SrCa6Sn3N2 (Cmmm) was studied in r2SCAN, where its interband ε_2 at 0.5 eV equals 14, its interband ε_2 at 0.75 eV equals 4.6, its interband ε_2 at 1 eV equals 5.6, its interband ε_2 at 1.25 eV equals 7.2, its interband ε_2 at 1.5 eV equals 12 and its interband ε_2 at 2 eV equals 11. Within r2SCAN, Sr2Sc2Sn2O (I4/mmm) is found to have an interband ε_2 at 3 eV of 10 and an interband ε_2 at 5 eV of 5.2.